First-principles data

V_N + H near the Si3N4/Si(001) interface, in the amorphous Si3N4, 0.3 Å away from interface 1 by HISS (remark: one site in one model; shallow levels aren't counted; the passivant doesn't stay bonded at the defect; the defect moves or rebonds away from this site; includes a wider rearrangement of the stack; its depth differs with its charge) → stable charge with the Fermi level at the VBM of Si 2 e, stable charge with the Fermi level at the CBM of Si 0.00 e